First-principles data

Within PBEsol ΔSCF on r²SCAN+rVV10 geometries, a surface Ir atom (bonded to 9 Ir, and to C and Mo of the adsorbate; 1.0 Å below the adsorbate-free surface's top heavy atom; one of 3 alike) beside reacted Mo(CO)6 (split into C5MoO5 (on Ir and O) and CO (on Ir)) on Ir(111), with a quarter layer of O in fcc hollows (2×2) (coverage 0.98 per nm²) (remark: its lab check passed, but had no case like this; other products may be lower) is found to have a core-level Ir 4f7/2 binding energy (from the Fermi level, calibrated to one measured line) of 60.68 eV and a core-level Ir 4f7/2 binding-energy shift (relative to the substrate's own line) of -0.13 eV.